Computed values

| Formula | Symmetry | Theory | Arithmetic mean of the Voigt and Reuss shear moduli [GPa] | VRH-averaged elastic modulus E [GPa] | Highest Γ-point phonon frequency of the simulation cell [1/cm] | Alloy formation enthalpy from the R3̄m parent compounds TaNb₂C₂ and TaW₂C₂ [meV/atom] | ν (Hill average) | Longitudinal sound velocity v_l (polycrystalline) [km/s] |
|---|---|---|---|---|---|---|---|---|
| monoclinic Ta₂Nb₃WC₄ | Pm | PET-MAD-S 1.6 (machine-learned potential) | 126.8 | 323.7 | 637.8 | -5.191 | 0.277 | 5.983 |